NaBiS2 (R-3m) | PBEsol | E_form -0.77 eV atom⁻¹
Ga5PtU (P4/mmm, tetragonal) | SevenNet-l3i5 (machine-learned potential) | E_form -0.45 eV atom⁻¹
BeLiP (P6_3/mmc, hexagonal) | RPA@r2SCAN | E_form -0.67 eV atom⁻¹
ScIn2Al2N5 (R3m) | PBEsol | E_form -0.85 eV atom⁻¹